Ag6Al3GaSr2 in P-6m2, No. 187 by MACE-MPA-0 (machine-learned potential) -> VRH shear modulus G 24.43 GPa, E_VRH 63.63 GPa, maximum zone-centre phonon frequency ω_max of the modelled cell 259.1 cm-1, mixing energy relative to SrAg3Ga2 and SrAg3Al2 in the P6/mmm structure -1.043 meV/atom, Hill-averaged Poisson ratio 0.302, aggregate compressional wave velocity VP 3.708 km/s
HfMg2Zn3 in P4/mmm, No. 123 by PET-OMAD-S (machine-learned potential) -> VRH shear modulus G 39.49 GPa, E_VRH 99.68 GPa, C11 100.2 GPa, C12 60.10 GPa, C13 54.56 GPa, C33 91.29 GPa
GeSi2Sn3 in Imm2, No. 44 by PET-OMat-S+D3(BJ) (machine-learned potential) -> VRH shear modulus G 33.64 GPa, E_VRH 83.63 GPa, Hill-averaged Poisson ratio 0.243, Vickers hardness (empirical model) 5.080 GPa, aggregate compressional wave velocity VP 4.503 km/s, aggregate shear-wave velocity VS 2.624 km/s
AuKP2 in Cm, No. 8 by MACE-MPA-0 (machine-learned potential) -> VRH shear modulus G 13.76 GPa, E_VRH 35.89 GPa, Hill-averaged Poisson ratio 0.305, aggregate compressional wave velocity VP 3.274 km/s, aggregate shear-wave velocity VS 1.735 km/s, Debye temperature from elastic constants 192.3 K